DFT results

According to GFN1-xTB (tight binding), 3C-SiC (F-43m) has a total energy with respect to the P63mc structure (form 1) of -21.28 meV atom⁻¹.